## diffusive transport of tantalum along the Rh(111)/TiN(111) coincidence interface (TiN terminated by Ti), 16:13 lattice match, 13.9° rotation, strains of -0.4% and -0.4% in TiN
RPBE results
remark: the same calculation in r2SCAN missed its lab check; an idealized interface
energy difference between substitutional Ta and the most stable state of Ta there: 0.00 eV